monoclinic HfO2, point defect Au_{Hf}, M_tot = 0 μ_B at q = -1, M_tot = 1 μ_B at q = -2 by HISS (remark: such barriers missed their lab check, and real ones can be far lower) => classical capture barrier from the configuration-coordinate curves (electron capture at charge -1) 0.21 eV, Marcus capture barrier (electron capture at charge -1) 0.20 eV